First-principles data

compound	symmetry	method	isochoric specific heat capacity (298 K) [J/(g K)]
MgZnSnSe4	I-4	r²SCAN+rVV10	0.314
InAlSe3	Cmc21	r²SCAN+rVV10	0.307
Cu2MgO4	I41/amd	DFT-r2SCAN	0.591
K2CuNbSe4	Fddd	r²SCAN+rVV10	0.345
Sr6NiRu2O12	C2/m	r²SCAN+U	0.440
YOF	Pnma	DFT-r2SCAN	0.498
Sr3TaP3O	Pnma	r²SCAN+rVV10	0.323
Ba3Sc2O6	I4/mmm	DFT-r2SCAN	0.389
LuZnPO	R-3m	DFT-r2SCAN	0.303
CaTi4O9	P4/n	DFT-r2SCAN	0.682
CsPt2Se3	R-3m	r²SCAN+rVV10	0.188
SrAlGeH	P3m1	DFT-r2SCAN	0.396
LiCu2SbS4	I-42m	DFT-r2SCAN	0.469
Na5PaS5	C2/m	DFT-r2SCAN	0.506
Ba3SiS5	I4/mcm	r²SCAN+rVV10	0.340
La3O4Br	Cmcm	DFT-r2SCAN	0.312
VO(PO4)	P4/n	r²SCAN+rVV10	0.684
Ag2SiF6	C2/m	DFT-r2SCAN	0.501
CaBi2Se4	R-3m	r²SCAN+rVV10	0.219
Mg2ZnSe2S	Cmc21	DFT-r2SCAN	0.450
kesterite-type Ag2ZnGeSe4	-	DFT-r2SCAN	0.285
Sm2SiO4Te	Pbcm	DFT-r2SCAN	0.294
Na3Tl3CaI8	R-3m	r²SCAN+rVV10	0.212
HfSi2O6	C2/c	DFT-r2SCAN	0.435
ZnGa2Te2Se2	P1	r²SCAN+rVV10	0.269
La2Cr3O12	Fddd	DFT-r2SCAN	0.495
K2SrZn2O4	C2/m	DFT-r2SCAN	0.543
Sr5SnSe6	C2/m	r²SCAN+rVV10	0.282
Gd(NO3)(OH)2	P21	r²SCAN+rVV10	0.531
YInO3	P63cm	DFT-r2SCAN	0.397
CuScW2O8	P-1	DFT-r2SCAN	0.370
Ba2CaC6O6N6	R-3	DFT-r2SCAN	0.510